Calculations on Ti2WCu (P4/mmm) with WC yield a density of states N(E) averaged over approximately EF ± 0.2 eV of 0.973 states/eV per atom and an average Fermi velocity of 3.306 10⁵ m/s.